Crystal & Space group & Theory & Net moment [μB/atom] \\
\hline
Hf$_2$B$_2$C & R$\bar{3}$m & DFT (PBE) & 0.00 \\